{"compound": "reaction Ru(C2H5)Cp(CO)2* → RuCp(CO)2* + C2H5* on Ru(10-15) precovered with 4.1 C2H5 per nm²", "system": "surface cell area 1.69 nm²", "method": "optB88-vdW//rev-vdW-DF2", "remark": "the same calculation in rev-vdW-DF2 missed its lab check on clean surfaces' barriers", "energy barrier for the surface reaction from the adsorbed initial state [eV]": 0.62}
{"compound": "α-cristobalite SiO2(101) with 4.9 single silanols per nm²", "system": "band of the twist of CH2 bonded to C and O (the higher in wavenumber of 2 such; one mode per cell) at the reacting site after the step O-HfCl3* + glycol → O-HfCl2(OCH2CH2OH)* + HCl (earlier: HfCl4 binds at O-H and loses Cl as HCl), 1.6 nm² cell", "method": "GGA-PBEsol", "remark": "not checked against measurements; another conformer than in r2SCAN+rVV10; the product may have lower forms; rough, from few k-points", "in-plane infrared intensity Ix + Iy per cell [km/mol]": 25}
{"compound": "reaction Cu(CF2C(O)CHC(CF3)O)(cod)* → Cu(CF2C(O)CHC(CF3)O)* + cod* on Al/Cu-terminated η2-CuAl(001) (axes b < c < a)", "system": "cod: 1,5-cyclooctadiene", "method": "RPBE//rev-vdW-DF2", "remark": "this method puts whole depositions too far uphill", "reaction energy for separately adsorbed reactants and products [eV]": -0.64}
{"compound": "Mg-V co-doped wurtzite AlN with 25% Mg and 12.5% V on the cation sites", "system": "zero stress, single Al₃₀Mg₁₂V₆N₄₈ SQS, homogeneous polarization switching via the nonpolar h-BN-like phase", "method": "HSE06 on r²SCAN+rVV10 geometries", "computed energy band gap (at the transition state) [eV]": 1.62}
{"compound": "non-crystalline In-Zn oxide of metal composition In:Zn = 1:2", "system": "Zn atom (bonded to 4 O; 3.24 Å from the defect) at an O vacancy (charge +2; the missing O was bonded to 2 In and 2 Zn; nearest metals Zn at 2.2 Å, In at 2.5 Å, In at 2.6 Å, Zn at 2.7 Å and Zn at 3.1 Å)", "method": "r2SCAN meta-GGA", "remark": "such values missed their lab check; a learned potential made the glass", "zinc-67 quadrupolar coupling C_Q [MHz]": -11.3, "ηQ": 0.75}
{"compound": "adsorbate-free Mo(110)", "system": "C atom (bonded to 3 H and N; one of 6 alike) of intact adsorbed Al(NMe2)3, adsorbate coverage of 0.89 per nm²", "method": "RPBE ΔSCF on r²SCAN+rVV10 geometries", "remark": "its lab check passed, but had no case like this", "C 1s BE (vs. EF, one-point calibration to experiment) [eV]": 285.61}
{"compound": "otherwise H-covered Ge(001)-2×1", "system": "reaction Br* + H* → HBr(g) (recombinative desorption) at the two atoms of one dimer (Ge-Br and Sn-H), 2.56 nm² cell", "method": "HSE06-D3(BJ)//r²SCAN+rVV10 with a ωB97M-V cluster correction", "remark": "not checked against measurements", "reaction energy to the separated products [eV]": 2.01, "surface reaction energy excluding product desorption [eV]": 1.65, "energy cost of desorbing the gaseous product from the surface [eV]": 0.36}
{"compound": "corundum (Al₂O₃)", "system": "Rh on the Al site (RhAl), charge -2, spin 1, about C3 symmetry, nucleus: Al with 6 O at 1.81 to 2.08 Å, 2.75 Å from the atom with the most spin, mean of 3 alike", "method": "PBEsol on HSE06 geometries", "e²qQ/h of ²⁷Al [MHz]": -3.01, "integrated spin magnetization in the atom's Voronoi volume [electrons]": -0.001}
{"compound": "amorphous GeSe2", "system": "one Ne atom, at one cell's bottleneck, in a ring of 11 Ge and 11 Se atoms, centred 2.49 Å from the nearest atom of the undisturbed glass, closest contact Ne to Se 2.75 Å, at the transition state", "method": "r²SCAN+rVV10", "remark": "a learned potential made the glass; the top is approximate, as no saddle converged", "neon partial charge from Bader analysis [e]": -0.05, "largest shift in position of a host atom [Å]": 0.45, "E_strain (glass) [eV]": 0.13}
{"compound": "non-crystalline Ga-Zn oxide of metal composition Ga:Zn = 1:2", "system": "O atom (bonded to 2 Ga and 2 Zn at 1.88 to 2.15 Å), defect-free, melt-quenched sample 7", "method": "r2SCAN meta-GGA", "remark": "such values missed their lab check; a learned potential made the glass", "¹⁷O quadrupolar coupling constant C_Q [MHz]": 3.71, "ηQ": 0.89}
{"compound": "diamond(111) with one C–H bond at each surface C atom", "system": "band of the C-H stretch of CH bonded to three C (the lower in wavenumber of 2 such; one mode per cell) at the reacting site after the step C-H* + Hf(NMe2)4 → C-Hf(NMe2)3* + HNMe2, cell area 0.9 nm²", "method": "GGA-PBEsol", "remark": "not checked against measurements; the product may have lower forms", "infrared band strength per cell for out-of-plane polarisation [km/mol]": 20}
{"compound": "α-AlF₃(011̄2) plus one AlF₃ unit", "system": "reaction Al* + F* + Hacnac(g) → Al(acnac)* + HF(g) (acnac = 4-iminopent-2-en-2-olate) at the added Al atom (originally bonded to 5 F), 1.92 nm² surface cell", "method": "rev-vdW-DF2//r²SCAN+rVV10", "remark": "not checked against measurements; a state may be metastable", "ΔE_uptake of the ligand [eV]": -0.47}
{"compound": "bare Pt(111)", "system": "ordered monolayer of the phosphonic acid C18H39O3P (R-PO(OH)2 → RPO3H* + ½ H2, R = octadecyl), 5 molecules per nm², 1 per cell", "method": "optB88-vdW on rev-vdW-DF2 geometries", "remark": "not checked against measurements; noisy by about 0.05 eV", "work function of the surface without the monolayer [eV]": 5.99}
{"compound": "first transition state in the aqueous cleavage of the Si-Sb bond of Si(OH)3-SbH2 (a cluster model of antimony-doped silicon) by HF", "system": "3 further explicit waters, etchant at 1 mol/L, associative path; at this point: Si-F forms and 2 H transfers", "method": "B3LYP-D4/C-PCM", "Si(central)–Sb(leaving) bond length [Å]": 2.617, "imaginary frequency magnitude [cm⁻¹]": 342, "interatomic distance r(Si-F) for the developing bond [Å]": 1.904, "∠(forming bond, bond to LG) [deg]": 86}
{"compound": "amorphous InGaZnO₄ surface carrying 6.9 × 10¹⁴ OH/cm²", "system": "band of the bend of OH bonded to Ga and In (the highest in wavenumber of 3 such; 2 modes per cell) at the reacting site after the step O-H* + MoO2Cl2 → O-MoO2Cl* + HCl, cell area 1.2 nm²", "method": "r²SCAN+rVV10", "remark": "not checked against measurements; one small patch, and a learned potential made the glass; the product may have lower forms", "infrared band strength per cell for out-of-plane polarisation [km/mol]": 6.3}
{"compound": "gas-phase dissociative ionization e⁻ + SeMe(OtBu) → SeMe⁺ + OtBu + 2 e⁻", "method": "B2GP-PLYP-D3(BJ)//ωB97X-D3(BJ)", "remark": "not checked against measurements", "Eth (thermochemical, 0 K) [eV]": 11.13}
{"compound": "dissociation of adsorbed CH₃O into CH₃* and O* on Al-terminated Ni₂Al₃(101̄1)", "method": "harmonic transition-state theory on rev-vdW-DF2", "remark": "this method missed its lab check on barriers", "log10 of the rate constant of the forward reaction in s⁻¹ at 200 °C": -2.2, "log10 of the rate constant of the forward reaction in s⁻¹ at 300 °C": 0.7, "log10 of the rate constant of the forward reaction in s⁻¹ at 400 °C": 2.7, "log10 of the reverse reaction rate per site in s⁻¹ at unit coverages and 300 °C": -13.9}
{"compound": "adsorbate-free Rh(111)", "system": "surface Rh atom (bonded to 9 Rh, and to Cl of the adsorbate; 0.1 Å above the adsorbate-free surface's top heavy atom) beside intact adsorbed PCl3, adsorbate coverage of 1.01 per nm²", "method": "RPBE ΔSCF on r²SCAN+rVV10 geometries", "remark": "its lab check passed, but had no case like this; at best metastable, as a reacted form is lower", "Rh 3d5/2 BE (vs. EF, one-point calibration to experiment) [eV]": 306.91, "EB(Rh 3d5/2) − EB(substrate Rh 3d5/2) [eV]": -0.31}
{"compound": "GaN", "system": "Si-Zn pair (SiGa–ZnGa), C1-symmetric defect with net charge 0", "method": "RPBE at r²SCAN's lattice", "interatomic distance d_Si–N from the defect Si, averaged over 4 adjacent N atoms [Å]": 1.778}
{"compound": "aqueous [Au(C2HO4)(H2O)]", "system": "linear, singlet, ligand bound by 1 carboxyl O, protonated at carboxyl O; ligand, in any protonation state: oxalate", "method": "ωB97M-V/SMD//B3LYP-D4 with no outer waters", "IAO-derived charge on the gold atom [e]": 0.56, "oxalate ligand IAO charge [e]": -0.75, "intrinsic atomic orbital (IAO) charge of the aqua ligand [e]": 0.19, "partial charge on the most positive H atom from intrinsic atomic orbital analysis [e]": 0.454}
{"compound": "bare tetragonal SrTiO3(001), SrO-ended", "system": "recoil ejection of Sr from the surface, T = 0 K, cell area A = 1.21 nm², E_recoil = 11.77 eV, outward and ⊥ surface, Sr bound to 8 substrate O atoms, height −0.19 Å relative to the topmost atom, single trajectory", "method": "r²SCAN molecular dynamics", "increase in potential energy at t = 10.14 fs [eV]": 0.65, "increase in potential energy at t = 21.35 fs [eV]": 1.86, "increase in potential energy at t = 33.5 fs [eV]": 3.34, "increase in potential energy at t = 44.71 fs [eV]": 5.03, "increase in potential energy at t = 60.47 fs [eV]": 7.39, "increase in potential energy at t = 78.47 fs [eV]": 8.62}
{"compound": "β-Si3N4(0001) with 6.0 NH2 and 6.0 NH per nm²", "system": "reaction N-SiF3* + NH3 → N-SiF2(NH2)* + HF (co-reactant's ligand exchange; following N-H* + SiF4 → N-SiF3* + HF; the grafted Si is bonded to one NH of the surface), 1.50 nm² cell", "method": "transition-state theory on HSE06-D3(BJ)//r²SCAN+rVV10 with a CCSD(T) cluster correction", "remark": "r2SCAN+rVV10 missed its lab check on barriers; the products lie above the transition state", "log10 reaction rate (s⁻¹ per free site, from the gas, 1 Torr, 100 °C)": -5.9, "log10 reaction rate (s⁻¹ per free site, from the gas, 1 Torr, 200 °C)": -4.4, "log10 reaction rate (s⁻¹ per free site, from the gas, 1 Torr, 300 °C)": -3.4, "log10 reaction rate (s⁻¹ per free site, from the gas, 1 Torr, 400 °C)": -2.7, "log10(kf/s⁻¹) at 100 °C starting from the adsorbed pre-reaction complex": 1.1, "log10(kf/s⁻¹) at 200 °C starting from the adsorbed pre-reaction complex": 3.6}
{"compound": "shorted capacitor of polar (Pca21) Hf0.5Zr0.5O2 (001) on Ti-ended TiN(111) and under RuAl(110)", "system": "8 cation planes thick, ordered alloy, rock-salt TiN and CsCl-type RuAl strained to fit the film, abrupt single-domain model, polarization counted from cubic fluorite, polarized toward the top interface", "method": "r²SCAN+rVV10", "remark": "not checked against measurements", "fraction of the bulk out-of-plane polarization retained at the center of the film [%]": 113}
{"compound": "Si₂Ta", "space_group": "P6₂22", "system": "vacancy-mediated migration of Zr, substitutional on the Ta site, paired with V_Ta", "method": "PBEsol on r²SCAN geometries", "remark": "not checked against measurements", "solute–vacancy binding enthalpy at 0 K (positive when the pair is bound) [eV]": 0.11}
{"compound": "non-crystalline In-Zn oxide of metal composition In:Zn = 5:1", "system": "In atom (bonded to 6 O; 2.99 Å from the defect) at an O vacancy holding one H (charge -1; as H on metal; the missing O was bonded to 4 In; nearest metals In at 1.7 Å, In at 2.4 Å, In at 2.4 Å, In at 2.8 Å and Zn at 3.4 Å)", "method": "HSE06 on r²SCAN geometries", "remark": "such values missed their lab check, which had only other elements; a learned potential made the glass; metals trap two of the electrons, and in HSE06 such forms are almost never as stable as charge +1", "¹¹⁵In C_Q [MHz]": 177}
{"compound": "nitrided SiO₂ on the 4H-SiC{0001} faces", "system": "Si atom (bonded to 3 O at 1.61 to 1.63 Å and 1 Si at 2.36 Å; 1.4 Å from the defect's centre; 3.5 Å into the amorphous SiO2 from the interface at the C face (000-1) of 4H-SiC) at an O vacancy (charge 0; 3.4 Å into the amorphous SiO2 from the interface at the C face (000-1) of 4H-SiC) in a stack", "method": "HSE06 ΔSCF", "remark": "atoms' shifts narrowly missed their lab check; one small model of the interface; the frozen core made Si's shifts 12% too large in test molecules", "Si 2p chemical shift relative to the same atom in the absence of the defect [eV]": -0.53}
{"compound": "AlN", "system": "Al-on-N antisite defect (AlN), total magnetization (μB): 0 for q = +4, 1 for q = +3", "method": "HSE06 hybrid DFT", "remark": "the same atoms are lower as another defect; one charge is never the lowest (negative U); an unsure charge correction", "generalised configuration coordinate offset ΔQ between the +4 and +3 charge states [amu^½ Å]": 5.12, "maximum displacement of any atom between the q = +4 and q = +3 geometries [Å]": 0.75}
{"compound": "single Y atom adsorbed on Zn(0001)", "method": "transition-state theory on PBEsol with r²SCAN+rVV10's prefactor", "remark": "the same calculation in r2SCAN+rVV10 missed its lab check on barriers", "single-path hopping rate in the most favorable direction at 25 °C [s⁻¹]": 2700, "single-path hopping rate in the most favorable direction at 100 °C [s⁻¹]": 190000, "single-path hopping rate in the most favorable direction at 250 °C [s⁻¹]": 2.4e+07, "single-path hopping rate in the most favorable direction at 400 °C [s⁻¹]": 3.6e+08}
{"compound": "Al₃N₄Y", "space_group": "Cm", "system": "Pt on the Al site (PtAl), ordered alloy, Wyckoff position 2a, neighbors: 4 N, mean distance 1.95 Å, optimal growth conditions for incorporation on this site, element-referenced chemical potentials Pt: -0.45 eV, Al: -2.23 eV", "method": "r²SCAN with HSE06 band edges", "remark": "the host itself is unstable; the chemical potentials are unsure; not checked against measurements", "defect formation energy ΔHD,q (q = +2, EF = EV) [eV]": 2.09, "defect formation energy ΔHD,q (q = +1, EF = EV) [eV]": 3.01, "defect formation energy ΔHD,q (q = 0, EF = EV) [eV]": 4.26, "defect formation energy ΔHD,q (q = -1, EF = EV) [eV]": 6.22, "defect formation energy ΔHD,q (q = -2, EF = EV) [eV]": 8.84, "defect formation energy ΔHD,q (q = -3, EF = EV) [eV]": 11.62}
{"compound": "clean θ-TaN(0001) slab terminated in Ta", "system": "ordered monolayer of the thiol C4H10S (R-SH → RS* + ½ H2, R = butyl)", "method": "optB88-vdW on rev-vdW-DF2 geometries", "remark": "not checked against measurements; the uncoated surface has a lower, rebuilt form; a small difference, which magnifies errors", "incremental reaction energy per added molecule (3.84 → 4.48 nm⁻², negative if exothermic) [eV]": -3.5, "incremental reaction energy per added molecule (4.48 → 5.38 nm⁻², negative if exothermic) [eV]": -1.5}
{"compound": "monolayer PtS2 on a polar monolayer of α-In2Se3", "system": "2×2 on √3×√3 cells, rotated by 30°, the polar layer strained to fit, the polar layer's dipole away from PtS2, which lies on its sixfold side", "method": "rev-vdW-DF2", "remark": "not checked against measurements; sensitive to the choice of valence shells", "Eb [meV/Å^2]": 14.57, "interlayer distance between facing atomic planes [Å]": 3.210}
{"compound": "aqueous conversion of [Co(C2H7O7P2)(H2O)4]²⁺ (octahedral, singlet, ligand bound by 2 phosphoryl O, protonated at alcohol O and phosphoryl O ×3) to [Co(C2H7O7P2)(H2O)5]²⁺ (octahedral, singlet, ligand bound by 1 phosphoryl O, protonated at alcohol O and phosphoryl O ×3)", "system": "balanced by liquid water; ligand, in any protonation state: 1-hydroxyethane-1,1-diphosphonate", "method": "ωB97M-V/SMD//B3LYP-D4 with no outer waters", "remark": "not checked against measurements", "standard free energy change ΔG° at 25 °C [kJ mol⁻¹]": 15.9}